Computed values

| Compound | Space group | System | Method | Calculated E_gap [eV] | expt. |
|---|---|---|---|---|---|
| In3PSb2 | P3m1 | - | AM05 | 0.00 | - |
| HgCaAs | P6_3/mmc | - | HSEsol | 0.00 | - |
| Ge5Si3 | P3m1 | at 2 GPa | GW (G0W0@PBEsol) | 0.82 | - |
| Nb2O5 | Pbam | - | LDA | 2.41 | Nb2O5 (phase not stated): band gap 3.4 eV (n-type) |
| In2BN3 | P3m1 | - | PBEsol | 0.22 | - |
| zinc-blende GeC | F-43m | +2% biaxial strain in the (001) plane | HSE06@PBE | 2.03 | - |
| GeS2 | P42/nmc | - | LDA+SOC | 1.00 | GeS2 (amorphous): optical gap 3.2 eV (298 K, approximate) |
| SnHgZnTe3 | Cm | - | HSE06@PBE | 1.15 | - |